{"formula": "CdCl2 (cadmium chloride)", "case": "two-dimensional structure", "xc": "r²SCAN+rVV10", "ionisation energy [eV]": 8.31}
{"formula": "InTe (indium monotelluride)", "case": "two-dimensional structure", "xc": "RPBE", "ionisation energy [eV]": 5.33}
{"formula": "SnSe2", "case": "sheet, +6% biaxial strain in its plane", "xc": "HSE06 hybrid DFT", "ionisation energy [eV]": 6.95}
{"formula": "PbI2 (lead iodide)", "case": "two-dimensional structure", "xc": "HSE06@PBE", "ionisation energy [eV]": 6.94}
{"formula": "SnS2 (tin disulfide)", "case": "two-dimensional structure, +1.5% biaxial strain in its plane", "xc": "DFT-LDA", "ionisation energy [eV]": 7.00}
{"formula": "Mo2S3Se", "case": "two-dimensional structure, -1% biaxial strain in its plane", "xc": "revPBE", "remark": "doubtful", "ionisation energy [eV]": 5.34}
{"formula": "PtSe2 (platinum diselenide)", "case": "two-dimensional structure, +3% biaxial strain in its plane", "xc": "PBE+SOC", "ionisation energy [eV]": 5.61}
{"formula": "ZrPtS2Se2", "case": "two-dimensional structure, +0.75% uniaxial strain in its plane, at right angles to a shortest lattice vector", "xc": "TPSS", "remark": "doubtful", "ionisation energy [eV]": 5.45}
{"formula": "Sn2SO", "case": "two-dimensional structure, -1% biaxial strain in its plane", "xc": "HSE06@PBE", "remark": "doubtful", "ionisation energy [eV]": 5.43}
{"formula": "PbO (lead(II) oxide)", "case": "two-dimensional structure", "xc": "DFT (PBE)", "ionisation energy [eV]": 4.50}
{"formula": "ZrPtSe4", "case": "two-dimensional structure", "xc": "HSE06@PBE", "ionisation energy [eV]": 5.29}
{"formula": "GaN (gallium nitride)", "case": "two-dimensional structure", "xc": "DFT (PBEsol)", "ionisation energy [eV]": 5.42}
{"formula": "PbSnO2", "case": "two-dimensional structure, -0.75% uniaxial strain along a shortest lattice vector", "xc": "DFT-LDA", "remark": "doubtful", "ionisation energy [eV]": 5.74}
{"formula": "ScSb3Se2Te4", "case": "sheet", "xc": "DFT (PBE)", "remark": "doubtful", "ionisation energy [eV]": 4.84}
{"formula": "GeSb2S4", "case": "two-dimensional structure", "xc": "HSE06 hybrid DFT", "remark": "doubtful: the step to a band edge, which was taken from another method's bands, may not hold here", "ionisation energy [eV]": 6.09}
{"formula": "ZrTiS6", "case": "sheet, +1.5% biaxial strain in its plane", "xc": "DFT (PBE)", "remark": "doubtful", "ionisation energy [eV]": 5.78}
{"formula": "GeSb2Te4 (GST124)", "case": "two-dimensional structure", "xc": "HSE06@PBE", "remark": "doubtful", "ionisation energy [eV]": 5.27}
{"formula": "WS2", "case": "sheet", "xc": "HSE06 hybrid DFT", "ionisation energy [eV]": 6.08}
{"formula": "SnGeTe2", "case": "two-dimensional structure", "xc": "HSEsol", "remark": "doubtful", "ionisation energy [eV]": 4.75}
{"formula": "CuInP2Se6 (CIPSe)", "case": "two-dimensional structure, -2% uniaxial strain along a shortest lattice vector", "xc": "r2SCAN meta-GGA", "remark": "doubtful: the cell may not be fully relaxed", "ionisation energy [eV]": 5.07}
{"formula": "Hf2PtSnS8", "case": "two-dimensional structure", "xc": "DFT-LDA", "ionisation energy [eV]": 6.44}
{"formula": "InGa5Te6", "case": "two-dimensional structure, +1.2% biaxial strain in its plane", "xc": "DFT-LDA", "ionisation energy [eV]": 5.13}
{"formula": "GeSb2Se4", "case": "sheet, -2% biaxial strain in its plane", "xc": "DFT-LDA", "remark": "doubtful", "ionisation energy [eV]": 5.70}
{"formula": "MoSeTe", "case": "sheet", "xc": "DFT (PBEsol)", "remark": "doubtful", "ionisation energy [eV]": 4.85}
{"formula": "Sb2Se3 (antimony selenide)", "case": "two-dimensional structure", "xc": "HSE06 hybrid DFT", "ionisation energy [eV]": 5.87}
{"formula": "SnPtTe4", "case": "two-dimensional structure", "xc": "HSE03", "ionisation energy [eV]": 5.01}
{"formula": "WMoSe3S", "case": "two-dimensional structure", "xc": "PBE+SOC", "remark": "doubtful", "ionisation energy [eV]": 5.32}
{"formula": "RuNiCl6", "case": "sheet", "xc": "RPBE", "ionisation energy [eV]": 6.18}
{"formula": "W2Mo2Se3STe4", "case": "two-dimensional structure", "xc": "r2SCAN meta-GGA", "remark": "doubtful", "ionisation energy [eV]": 5.73}
{"formula": "WO2 (tungsten dioxide)", "case": "two-dimensional structure", "xc": "HSE06@PBE", "ionisation energy [eV]": 6.64}
{"formula": "In5GaSe6", "case": "two-dimensional structure, +2.4% biaxial strain in its plane", "xc": "DFT (PBE)", "ionisation energy [eV]": 5.83}
{"formula": "BiSbSe3", "case": "two-dimensional structure", "xc": "r²SCAN+SOC", "remark": "doubtful", "ionisation energy [eV]": 5.75}